Calculated properties

rutile TiO2, (111) film clamped to the lattice of IrO2, space group C2/m, the ideal rutile cell's axes a ≤ b, single domain at 0 K and fixed strain by r2SCAN+rVV10 with PBEsol's Born charges and ε∞ (remark: this method missed its lab check; functionals disagree on whether it's polar; its symmetry isn't settled; undoped rutile TiO2 comes out much too soft) => permittivity between fields of ±1 MV/cm (normal to the film) 208, polarization induced by 1 MV/cm (normal to the film) 18.37 μC/cm², energy density stored at 1 MV/cm (normal to the film) 8.66 J/cm³
rutile-structured TiO2 with Ti-site co-substitution of 2 La and 1 Mo per 8-f.u. supercell, minimum-energy configuration among those tried, relaxed to σ = 0, SG P1, ideal rutile axes a ≤ b, one domain, 0 K, constant strain by r2SCAN+rVV10 with PBEsol's Born charges and ε∞ (remark: this method missed its lab check; the rutile cell is partly reconstructed; the cell is polar, so this may be a frozen ferroelectric's response; undoped rutile TiO2 comes out much too soft) => permittivity between fields of ±1 MV/cm (along b) 43.9, polarization induced by 1 MV/cm (along b, in the stiffer sense) 3.64 μC/cm², energy density stored at 1 MV/cm (along b, in the stiffer sense) 1.75 J/cm³, polarization induced by 1 MV/cm (along b, in the softer sense) 3.96 μC/cm², energy density stored at 1 MV/cm (along b, in the softer sense) 1.95 J/cm³
perovskite BaZrO3 with 6 Ba replaced by Ca in a supercell of 8 formula units, single SQS cell clamped at its stress-free shape and volume, P42mc space group, pseudocubic setting with a ≤ b ≤ c, one domain, T = 0 K by PBEsol (remark: not checked against measurements; the perovskite cell's tilts and polarity may come from its cation order; the cell is polar, so this may be a frozen ferroelectric's response) => permittivity between fields of ±1 MV/cm (along c) 75.8, polarization induced by 1 MV/cm (along c) 6.63 μC/cm², energy density stored at 1 MV/cm (along c) 3.20 J/cm³
perovskite SrZrO3, (111) film at 0% biaxial strain, space group Pnma, pseudocubic axes a ≤ b ≤ c, single domain at 0 K and fixed strain by r2SCAN+rVV10 with PBEsol's Born charges and ε∞ (remark: not checked against measurements) => permittivity between fields of ±1 MV/cm (normal to the film) 35.9, polarization induced by 1 MV/cm (normal to the film) 3.09 μC/cm², energy density stored at 1 MV/cm (normal to the film) 1.56 J/cm³
rutile-structured TiO2 with Ti-site co-substitution of 4 Al and 4 Ta per 8-f.u. supercell, lowest arrangement found, stress-free, space group P-421m, the ideal rutile cell's axes a ≤ b, single domain at 0 K and fixed strain by LDA (remark: the same calculation in r2SCAN+rVV10 missed its lab check; undoped rutile TiO2 comes out much too soft) => permittivity between fields of ±1 MV/cm (along b) 30.9, polarization induced by 1 MV/cm (along b) 2.65 μC/cm², energy density stored at 1 MV/cm (along b) 1.33 J/cm³
rutile TiO2 supercell (16 formula units) containing 1 oxygen vacancy and 2 Al substituting for Ti, lowest arrangement found, (101) film strained 50% of the way to the lattice of IrO2, space group P1, the ideal rutile cell's axes, single domain at 0 K and fixed strain by PBEsol (remark: the same calculation in r2SCAN+rVV10 missed its lab check; the rutile cell can't hold a distortion that may lower it; functionals give different space groups; for one orientation of the dopants; seems to include a switch that may be irreversible; the cell is polar, so this may be a frozen ferroelectric's response; undoped rutile TiO2 comes out much too soft) => permittivity between fields of ±1 MV/cm (normal to the film) 232, polarization induced by 1 MV/cm (normal to the film, in the stiffer sense) 11.60 μC/cm², energy density stored at 1 MV/cm (normal to the film, in the stiffer sense) 4.78 J/cm³
rutile TiO2 supercell (16 formula units) containing 1 oxygen vacancy and 2 Lu substituting for Ti, minimum-energy configuration among those tried, relaxed to σ = 0, SG P1, ideal rutile axes a ≤ b, one domain, 0 K, constant strain by PBEsol (remark: the same calculation in r2SCAN+rVV10 missed its lab check; the rutile cell can't hold a distortion that may lower it; seems to include a switch that may be irreversible; the cell is polar, so this may be a frozen ferroelectric's response; undoped rutile TiO2 comes out much too soft) => permittivity between fields of ±1 MV/cm (along c) 220, polarization induced by 1 MV/cm (along c, in the stiffer sense) 14.60 μC/cm², energy density stored at 1 MV/cm (along c, in the stiffer sense) 7.15 J/cm³, polarization induced by 1 MV/cm (along c, in the softer sense) 24.18 μC/cm², energy density stored at 1 MV/cm (along c, in the softer sense) 10.50 J/cm³
anatase TiO2 with 4 interstitial H and 1 Ti vacancy in 16 formula units, most stable of the configurations tested, unstressed P-4 structure, axes as in ideal anatase with a ≤ b, single-domain constant-strain values at 0 K by r2SCAN+rVV10 with PBEsol's Born charges and ε∞ (remark: this method missed its lab check) => permittivity between fields of ±1 MV/cm (along b) 59.5, polarization induced by 1 MV/cm (along b) 5.18 μC/cm², energy density stored at 1 MV/cm (along b) 2.56 J/cm³
rutile TiO2 supercell (8 formula units) containing 1 oxygen vacancy and 2 Lu substituting for Ti, clamped single-domain crystal at 0 K, lowest-energy atomic arrangement found, optimized at zero stress, space group Imm2, referred to ideal rutile axes a ≤ b by PBEsol (remark: the same calculation in r2SCAN+rVV10 missed its lab check; undoped rutile TiO2 comes out much too soft) => permittivity between fields of ±1 MV/cm (along c) 39.5, polarization induced by 1 MV/cm (along c) 3.41 μC/cm², energy density stored at 1 MV/cm (along c) 1.69 J/cm³
perovskite SrHfO3 with 2 Nb for Hf and 1 Sr vacancy in 8 formula units, lowest arrangement found, stress-free, space group P1, pseudocubic axes a ≤ b ≤ c, single domain at 0 K and fixed strain by r2SCAN+rVV10 with PBEsol's Born charges and ε∞ (remark: not checked against measurements; the cell is polar, so this may be a frozen ferroelectric's response) => permittivity between fields of ±1 MV/cm (along b) 42.6, polarization induced by 1 MV/cm (along b, in the stiffer sense) 3.67 μC/cm², energy density stored at 1 MV/cm (along b, in the stiffer sense) 1.83 J/cm³, polarization induced by 1 MV/cm (along b, in the softer sense) 3.70 μC/cm², energy density stored at 1 MV/cm (along b, in the softer sense) 1.84 J/cm³
CaO in the B1 (NaCl) phase, stress-free, space group Fm-3m, pseudocubic axes a ≤ b ≤ c, single domain at 0 K and fixed strain by PBEsol (remark: not checked against measurements) => permittivity between fields of ±1 MV/cm (along c) 15.7, polarization induced by 1 MV/cm (along c) 1.30 μC/cm², energy density stored at 1 MV/cm (along c) 0.65 J/cm³
perovskite (SrHfO3)_8 cell with 1 O missing and Ca occupying 1 of the Hf positions, minimum-energy configuration among those sampled, fully optimized, P1 symmetry, a ≤ b ≤ c in pseudocubic notation, monodomain, clamped-cell response at 0 K by PBEsol (remark: not checked against measurements; the cell is polar, so this may be a frozen ferroelectric's response) => permittivity between fields of ±1 MV/cm (along a) 35.0, polarization induced by 1 MV/cm (along a, in the stiffer sense) 2.98 μC/cm², energy density stored at 1 MV/cm (along a, in the stiffer sense) 1.48 J/cm³, polarization induced by 1 MV/cm (along a, in the softer sense) 3.05 μC/cm², energy density stored at 1 MV/cm (along a, in the softer sense) 1.51 J/cm³
layered perovskite Sr3Ti2O7 (Ruddlesden-Popper type) with Hf occupying 2 of the Ti sites in every 2 formula units, lowest arrangement found, stress-free, space group Cc, the ideal Ruddlesden-Popper cell's axes a ≤ b, single domain at 0 K and fixed strain by PBEsol (remark: the same calculation in r2SCAN+rVV10 missed its lab check; the cell is polar, so this may be a frozen ferroelectric's response) => permittivity between fields of ±1 MV/cm (along b) 53.9, polarization induced by 1 MV/cm (along b, in the stiffer sense) 3.64 μC/cm², energy density stored at 1 MV/cm (along b, in the stiffer sense) 1.77 J/cm³, polarization induced by 1 MV/cm (along b, in the softer sense) 5.73 μC/cm², energy density stored at 1 MV/cm (along b, in the softer sense) 3.34 J/cm³
NaCl-type MgO–CaO superlattice with (001) orientation, 2 and 2 cation planes in turn, stress-free, space group P4/nmm, pseudocubic axes a ≤ b, single domain at 0 K and fixed strain by LDA (remark: not checked against measurements; r2SCAN+rVV10 misses the rise in permittivity seen in real (Be,Mg)O films) => permittivity between fields of ±1 MV/cm (normal to the layers) 11.0, polarization induced by 1 MV/cm (normal to the layers) 0.89 μC/cm², energy density stored at 1 MV/cm (normal to the layers) 0.44 J/cm³
Be-alloyed rock-salt MgO containing 3 Be in place of Mg per 16 formula units, single-domain Cm phase, lowest-energy configuration sampled, clamped at its stress-free lattice, 0 K, pseudocubic axes ordered a ≤ b ≤ c by PBEsol (remark: not checked against measurements; r2SCAN+rVV10 misses the rise in permittivity seen in real (Be,Mg)O films) => permittivity between fields of ±1 MV/cm (along a) 9.70, polarization induced by 1 MV/cm (along a, in the stiffer sense) 0.77 μC/cm², energy density stored at 1 MV/cm (along a, in the stiffer sense) 0.38 J/cm³, polarization induced by 1 MV/cm (along a, in the softer sense) 0.77 μC/cm², energy density stored at 1 MV/cm (along a, in the softer sense) 0.39 J/cm³
periodic (101) heterostructure of rutile-structured TiO2 and GeO2, single-domain P21/c phase at 0 K, repeating sequence of 1 and 1 cation layers, strain clamped at the stress-free state, undistorted rutile axes by PBEsol (remark: the same calculation in r2SCAN+rVV10 missed its lab check; undoped rutile TiO2 comes out much too soft) => permittivity between fields of ±1 MV/cm (normal to the layers) 64.4, polarization induced by 1 MV/cm (normal to the layers) 5.61 μC/cm², energy density stored at 1 MV/cm (normal to the layers) 2.39 J/cm³